Calculated properties

HSE06 gives monoclinic Ag2ZnIn2S5 (#8) a theoretical bandgap energy of 1.3 eV.
r2SCAN+rVV10 predicts that the (010) surface of Ag2CdSiSe3S (Cm) (remark: perhaps lowered by a distortion) has a specific surface energy of 0.5 J/m^2.
r2SCAN gives Cu7Au3 (C2/m) a mean atomic volume of 13 Å^3/atom.
r2SCAN+rVV10 gives monoclinic ZrSe2S (#11) an elastic shear modulus of 23 GPa and a Young modulus of 59 GPa.